According to HISS, interstitial H near the SiO2/4H-SiC interfaces on both polar faces (0.3 Å into the amorphous SiO2 from interface 2, the C face, (000-1), of 4H-SiC against SiO2, bonded to 1 C + 1 Si at charge +1, bonded to 1 Si at charge -1, Fermi level at the VBM of 4H-SiC, against H2 molecules) (remark: one site in one model; not converged with the cell's size; its depth differs with its charge; not checked against measurements) has a formation energy (charge -1) of 4.28 eV.
According to r2SCAN+rVV10//rev-vdW-DF2, cyclo-CCCHCHCHCH adsorbed on Ru(10-15) (remark: the same calculation in rev-vdW-DF2 missed its lab check) has a formation energy (against CH4(g) and H2(g)) of 5.63 eV.
At the optB88-vdW//rev-vdW-DF2 level, adsorbed Ir(CH2CHCH)(CO)3 on Ir(211) (remark: the same calculation in rev-vdW-DF2 missed its lab check; some starts fell apart, so it may be short-lived) shows a formation energy (against Ir(s), CH4(g), H2O(g) and H2(g)) of 5.25 eV.
According to r2SCAN+rVV10//rev-vdW-DF2, adsorbed Mo(c-CCHCHCHCHCH)(C6H6) on Mo(110) (remark: the same calculation in rev-vdW-DF2 missed its lab check) has a formation energy (against Mo(s), CH4(g) and H2(g)) of 10.69 eV.
According to HSE06 (relaxed in HSE06), O_i in a melt-quenched a-InGaZnO4 model, dT/dt = -3 K/ps during the quench (site geometry at q = 0: peroxide, O(1)–Zn 2.05 Å, O(1)–In 2.24, 2.26 Å, O(2)–In 2.13, 2.17 Å, E_F = E_C, ½O2 reference) (remark: a learned potential made the glass; not checked against measurements, and a related check on crystals missed; one site in one model) has a formation energy (charge 0) of 1.01 eV.
At the optB88-vdW//rev-vdW-DF2 level, Rh(cyclo[C(CH2)CHCHCHCH]) adsorbed on Rh(111) (remark: the same calculation in rev-vdW-DF2 missed its lab check) shows a formation energy (against Rh(s), CH4(g) and H2(g)) of 5.75 eV.
According to optB88-vdW//rev-vdW-DF2, chain-C6 adsorbed on Al-terminated Al3Ta(110) (chain-C6: a chain of bare carbon atoms) (remark: the same calculation in rev-vdW-DF2 missed its lab check) has a formation energy (against CH4(g) and H2(g)) of 11.01 eV.
At the rev-vdW-DF2 level, CH3CH2CH adsorbed on Si-terminated HfSi(210) (axes b < c < a) (remark: this method missed its lab check) shows a formation energy (against CH4(g) and H2(g)) of 1.51 eV.
According to rev-vdW-DF2, Zn(Me-amd) adsorbed on Co(0001) (Me-amd: N,N'-dimethylacetamidinate) (remark: this method missed its lab check; some starts fell apart, so it may be short-lived) has a formation energy (against Zn(s), CH4(g), NH3(g) and H2(g)) of 3.33 eV.
At the r2SCAN+rVV10//rev-vdW-DF2 level, CH3NH adsorbed on Si-terminated IrSi(011) (axes b < a < c) (remark: the same calculation in rev-vdW-DF2 missed its lab check) shows a formation energy (against CH4(g), NH3(g) and H2(g)) of -0.11 eV.